Computed values

SrCa3Zn2 in P4/mmm by DFT (PBEsol) -> bulk elastic modulus 24 GPa